## α-cristobalite SiO2(101) with 4.9 single silanols per nm², band of the bend of CH bonded to two C and Hf (mixed with the C-C stretch of CH bonded to two C and Hf; the highest in wavenumber of 5 such; 2 modes per cell) at the reacting site after the step O-Hf(C5H5)(NMe2)(OH)* + H2O → O-Hf(C5H5)(OH)2* + HNMe2 (earlier: HfCp(NMe2)3 binds at O-H and loses NMe2 as HNMe2, then H2O replaces the grafted group's NMe2 with OH, releasing HNMe2), 1.6 nm² cell
DFT (PBEsol) results
remark: not checked against measurements; the product may have lower forms
out-of-plane IR intensity per cell: 0.7 km/mol